First-principles data

At the DFT-PBEsol level, Ni₄Rh₃ in C2/m shows an energy of formation of 0.04 eV per atom.